Simulation summary

Calculations on cleavage through a sheet of Mg on Mo sites in the (100) plane of Mo (Im-3m) (2.52 Mg per nm² or 1 per 4 primitive cells of the plane, neutral cell, cut between atomic planes 1.58 Å apart) with PBEsol on rescaled r2SCAN geometries (remark: the same calculation in r2SCAN missed its lab check; may be of another magnetic state) yield a change in the relaxed work of separation per Mg atom (its segregation energy from the crystal to the new surface, negative if it embrittles) of -2.46 eV and a relative change in the relaxed work of separation (from the pure crystal's) of -14.2 %.